Computed values

Q: What does BEEF-vdW on rescaled rev-vdW-DF2 geometries give for the P_Ni defect 1.6 Å beneath the Ni/Si-terminated (010) surface of NiSi (b < a < c setting, P relaxes off-site) (remark: the same calculation in rev-vdW-DF2 missed its lab check on pure metals; a host atom moved far off its site; metastable, as the impurity lies over 1 eV lower away from the site)?
A: The incorporation energy of P in place of Ni (P supplied by gaseous PH3 minus 3/2 H2, removed atom added to the ferromagnetic Ni crystal) is 1.70 eV and the segregation energy relative to the equivalent site 5.0 Å below the surface (negative if this site is favored) is -1.01 eV.

Task: estimate the rev-vdW-DF2 result for substitutional Rh at the Co site 0.7 Å below the Si-terminated CoSi2(111) surface (remark: this method missed its lab check on pure metals; the thin clean slab is slightly more stable with its upper planes slid).
Answer: formation energy of substitutional Rh on the Co site, referenced to solid Rh and ferromagnetic solid Co -0.31 eV and segregation energy relative to the equivalent site 3.8 Å below the surface (negative if this site is favored) -0.37 eV

Q: What does BEEF-vdW on rescaled rev-vdW-DF2 geometries give for Rh(111) with one top-layer Rh atom replaced by B (B displaced from the lattice site after relaxation) (remark: the same calculation in rev-vdW-DF2 missed its lab check on pure metals)?
A: The substitution energy of B for Rh (B referenced to gas-phase BH3 minus 3/2 H2, Rh to solid Rh) is -0.47 eV and the segregation energy relative to the equivalent site 4.3 Å below the surface (negative if this site is favored) is -0.81 eV.

Task: estimate the BEEF-vdW on rescaled rev-vdW-DF2 geometries result for substitutional S on one Si site 3.0 Å below the Si-terminated NiSi2(111) surface (remark: the same calculation in rev-vdW-DF2 missed its lab check on pure metals).
Answer: S_Si defect formation energy with chemical potentials from gas-phase H2S minus H2 for S and the elemental solid for Si 1.36 eV and segregation energy relative to the equivalent site 4.6 Å below the surface (negative if this site is favored) 0.05 eV

Task: estimate the RPBE on rescaled rev-vdW-DF2 geometries result for substitutional Mg on one Al site 4.0 Å below the Al-terminated Al3Ta(110) surface (remark: the same calculation in rev-vdW-DF2 missed its lab check on pure metals).
Answer: E_sub (Mg replacing Al, solid Mg and Al as references) 0.95 eV

Task: estimate the BEEF-vdW on rescaled rev-vdW-DF2 geometries result for P in place of one Mo atom 4.6 Å below the Mo/Si-terminated tetragonal MoSi2(110) surface (P relaxes off the site) (remark: the same calculation in rev-vdW-DF2 missed its lab check on pure metals).
Answer: substitution energy of P for Mo (P referenced to gas-phase PH3 minus 3/2 H2, Mo to solid Mo) 4.57 eV

Q: What does rev-vdW-DF2 give for P in place of one N atom 4.8 Å below the N-terminated ε-TaN(10-11) surface (remark: this method missed its lab check on pure metals)?
A: The substitution energy (P taken from gaseous PH3 minus 3/2 H2, N returned to gaseous NH3 minus 3/2 H2) is 3.13 eV.

Task: estimate the RPBE on rescaled rev-vdW-DF2 geometries result for substitutional Ti at the Ni site 0.2 Å below the Al/Ni-terminated NiAl(110) surface (remark: the same calculation in rev-vdW-DF2 missed its lab check on pure metals).
Answer: formation energy of substitutional Ti on the Ni site, referenced to solid Ti and ferromagnetic solid Ni 1.02 eV and segregation energy relative to the equivalent site 4.2 Å below the surface (negative if this site is favored) -0.52 eV

Q: What does rev-vdW-DF2 give for I in place of one Ir atom 2.2 Å below the Ir(111) surface (remark: this method missed its lab check on pure metals)?
A: The substitutional formation energy E_f (μ_I from gaseous HI minus 1/2 H2, μ_Ir from bulk solid Ir) is 3.80 eV and the segregation energy relative to the equivalent site 4.4 Å below the surface (negative if this site is favored) is -0.47 eV.

Q: What does BEEF-vdW on rescaled rev-vdW-DF2 geometries give for C in place of one Ti atom 1.0 Å below the Si-terminated C54-TiSi2(111) surface (axes a < b < c, C relaxes off the site) (remark: the same calculation in rev-vdW-DF2 missed its lab check on pure metals; the clean surface is partly reconstructed)?
A: The ΔE for host + CH4(g) → host with C in place of one Ti + 2 H2(g) + Ti(s) is 4.29 eV.

Q: What does RPBE on rescaled rev-vdW-DF2 geometries give for W(110) with one top-layer W atom replaced by Mn (remark: the same calculation in rev-vdW-DF2 missed its lab check on pure metals)?
A: The formation energy of substitutional Mn with respect to an isolated Mn atom and elemental solid W is -3.25 eV and the segregation energy relative to the equivalent site 4.4 Å below the surface (negative if this site is favored) is -0.55 eV.

Q: What does rev-vdW-DF2 give for substitutional Cl on one Si site 0.4 Å below the Si-terminated ZrSi2(021) surface (axes c < a < b) (remark: this method missed its lab check on pure metals)?
A: The substitutional formation energy E_f (μ_Cl from gaseous HCl minus 1/2 H2, μ_Si from bulk solid Si) is -1.09 eV and the segregation energy relative to the equivalent site 5.3 Å below the surface (negative if this site is favored) is -2.74 eV.

Task: estimate the rev-vdW-DF2 result for Ag substituting for one Cu atom at a depth of 1.8 Å in Cu(100) (remark: this method missed its lab check on pure metals).
Answer: E_sub (Ag replacing Cu, solid Ag and Cu as references) 0.45 eV and segregation energy relative to the equivalent site 5.4 Å below the surface (negative if this site is favored) 0.04 eV

Q: What does RPBE on rescaled rev-vdW-DF2 geometries give for Cl substituting for one Mo atom at a depth of 4.6 Å in Mo(100) (remark: the same calculation in rev-vdW-DF2 missed its lab check on pure metals)?
A: The substitutional formation energy E_f (μ_Cl from gaseous HCl minus 1/2 H2, μ_Mo from bulk solid Mo) is 4.69 eV.

Task: estimate the DFT (r2SCAN) result for titanium in place of an copper atom in amorphous Cu50Ta50 (unweighted average over sites) (remark: not checked against measurements; a learned potential made the glass; only 2 sites gave a value).
Answer: substitution energy relative to bulk Ti and bulk Cu 0.21 eV

Q: What does RPBE on rescaled rev-vdW-DF2 geometries give for As substituting for one Ru atom at a depth of 4.2 Å in Ru(0001) (remark: the same calculation in rev-vdW-DF2 missed its lab check on pure metals)?
A: The substitution energy of As for Ru (As referenced to gas-phase AsH3 minus 3/2 H2, Ru to solid Ru) is 0.48 eV.

Q: What does rev-vdW-DF2 give for S_Al in RuAl(100) (Al-terminated, top-plane site) (remark: this method missed its lab check on pure metals)?
A: The S_Al defect formation energy with chemical potentials from gas-phase H2S minus H2 for S and the elemental solid for Al is -0.11 eV and the segregation energy relative to the equivalent site 5.8 Å below the surface (negative if this site is favored) is -1.39 eV.

Task: estimate the rev-vdW-DF2 result for the Ta_Al defect 4.1 Å beneath the Al/Co-terminated (110) surface of CoAl (remark: this method missed its lab check on pure metals).
Answer: E_sub (Ta replacing Al, solid Ta and Al as references) 0.65 eV

Task: estimate the RPBE on rescaled rev-vdW-DF2 geometries result for substitutional I at the Rh site 4.3 Å below the Al/Rh-terminated RhAl(110) surface (remark: the same calculation in rev-vdW-DF2 missed its lab check on pure metals).
Answer: substitutional formation energy E_f (μ_I from gaseous HI minus 1/2 H2, μ_Rh from bulk solid Rh) 7.31 eV

Task: estimate the BEEF-vdW on rescaled rev-vdW-DF2 geometries result for substitutional Mg on one Si site 1.9 Å below the Si-terminated TaSi2(10-12) surface (remark: the same calculation in rev-vdW-DF2 missed its lab check on pure metals).
Answer: E_sub (Mg replacing Si, solid Mg and Si as references) 2.04 eV and segregation energy relative to the equivalent site 4.2 Å below the surface (negative if this site is favored) 0.44 eV

Task: estimate the r²SCAN+rVV10 on rescaled rev-vdW-DF2 geometries result for Si-terminated tetragonal WSi2(112) with one W atom 3.1 Å below the surface replaced by Ti (remark: the same calculation in rev-vdW-DF2 missed its lab check on pure metals).
Answer: E_sub (Ti replacing W, solid Ti and W as references) -0.28 eV and segregation energy relative to the equivalent site 5.1 Å below the surface (negative if this site is favored) -0.06 eV

Task: estimate the BEEF-vdW on rescaled rev-vdW-DF2 geometries result for the O_Ti point defect 1.3 Å beneath the Al-terminated (110) surface of γ-TiAl (orientation in four-atom-cell notation, O does not stay on the site upon relaxation) (remark: the same calculation in rev-vdW-DF2 missed its lab check on pure metals).
Answer: O_Ti defect formation energy with chemical potentials from gas-phase H2O minus H2 for O and the elemental solid for Ti -0.33 eV and segregation energy relative to the equivalent site 4.2 Å below the surface (negative if this site is favored) -0.73 eV

Task: estimate the rev-vdW-DF2 result for substitutional Ru at the Mo site 0.6 Å below the Si-terminated Mo3Si(110) surface (remark: this method missed its lab check on pure metals).
Answer: E_sub (Ru replacing Mo, solid Ru and Mo as references) 0.13 eV and segregation energy relative to the equivalent site 4.1 Å below the surface (negative if this site is favored) -0.34 eV

Task: estimate the RPBE on rescaled rev-vdW-DF2 geometries result for Zr in place of one Ir atom 0.3 Å below the Al/Ir-terminated IrAl(110) surface (remark: the same calculation in rev-vdW-DF2 missed its lab check on pure metals).
Answer: E_sub (Zr replacing Ir, solid Zr and Ir as references) 0.20 eV and segregation energy relative to the equivalent site 4.4 Å below the surface (negative if this site is favored) -1.90 eV